Computed values

Compound; Symmetry; Case; Functional; Result
CoMnB2; Pmc21; under 2 GPa pressure; PBEsol+DMFT; "largest lasting moment of a d shell in the paramagnet 0.902 μB; largest instantaneous moment of a d shell 2.081 μB; mass enhancement of the quasiparticles 1.826"
Ga4Fe5Mn; P4/mmm; +2.25% [100]/[001] shear strain; OFR2; magnetic moment 0.48 μB per atom
Ba2Cu2BiAs; Pmmn; -; DFT-PBEsol; energy relative to the P-6m2 order with 0% unlike pairs -17.66 meV/atom
iron diboride; Pmmn; -; DFT-PBEsol; density of states within about 0.2 eV of the Fermi level 0.292 states/eV per atom